Calculated properties

According to DFT (PBEsol), Co2AgCuSn4 (P2/m) has a density of 8.705 g/cm³, a mean distance to the nearest neighbour of 2.560 Å, a lattice constant a of 5.195 Å, a lattice constant b of 4.017 Å, a lattice constant c of 6.984 Å and a β of the conventional cell of 90.06 °.